Simulation summary

| Crystal | Space group | Case | Functional | Remark | Result |
|---|---|---|---|---|---|
| Be2Cu4SiGeSe8 | Imm2 | - | optPBE-vdW | - | density of states within about 0.4 eV of the Fermi energy 0.341 states/eV per atom; ΔE_mix vs. Amm2 BeCu2SiSe4 and Amm2 BeCu2GeSe4 -1.622 meV per atom |
| AgSbS2(100) surface | #99 | 5.5-Å-thick slab | HSE06 | doubtful: it includes the strain energy of another functional's geometry | E_surf 0.05 J m-2 |
| VFeRh14 | #123 | neutral Rh vacancy (site 1 of 5), 32-atom simulation cell | PBEsol | - | density of states within about 0.4 eV of the Fermi energy 1.222 states/eV per atom; spin polarization near the Fermi level 5.97 %; net spin magnetic moment per cell 6.48 Bohr magnetons; largest local magnetic moment (spin contribution) 2.874 Bohr magnetons |
| Cu6Al(11-20) surface | #166 | 6.5-Å-thick slab | HSE06 | doubtful | density of states within about 0.2 eV of the Fermi energy 0.140 states/eV per atom |
| Ag9Cu3Sn4 | #6 | Ge atom occupying a Sn lattice site (site 4 of 4), 1/8 substitution | PET-OMAD-S (machine-learned potential) | - | energy of substitution 0.43 eV |
| SrIrCoB2 | I-4m2 | (100) surface, 7.5 Å film | HSE12s | - | theoretical E_g 0.00 eV |
| MgPtSi | #62 | Sb atom occupying a Si lattice site, 1/16 substitution | r2SCAN | - | energy of substitution 0.80 eV |
| Rh4Ni3Ge | I4/mmm | - | PBEsol+DMFT | - | largest lasting magnetic moment of any d shell in the paramagnetic regime 0.258 Bohr magnetons; max. d-shell μ_inst 1.232 Bohr magnetons; quasi-particle mass in units of the bare band mass 1.489 |
| L12 TiRh3 | - | Ga atom occupying a Ti lattice site, 1/8 substitution | r2SCAN+SOC | - | density of states within about 0.4 eV of the Fermi energy 0.824 states/eV per atom |
| SrBe2N2(100) surface | #140 | 8.4-Å-thick slab | HSE06 | - | theoretical direct band gap 2.599 eV |
| TaW6(100) surface | #139 | 7.9-Å-thick slab | HSE03 | - | theoretical E_g 0.00 eV |
| ThCd2 | P6/mmm | In substituting for Cd, 8.33% In | r2SCAN | - | density of states within about 0.4 eV of the Fermi energy 0.720 states/eV per atom |